NaGaSi2O6 (space group Pbcn); hybrid DFT (HSE06); computed Eg: 6.32 eV
CsAlSi4Te10 (space group I-4); DFT (r2SCAN); magnetization M: 0.00 μ_B/atom
Ba7Bi3O2 (space group I4/mmm); r2SCAN+rVV10; heat of formation: -1.73 eV atom⁻¹
Ag2Nb3O7F3 (space group Cc); hybrid DFT (HSE06); computed Eg: 3.38 eV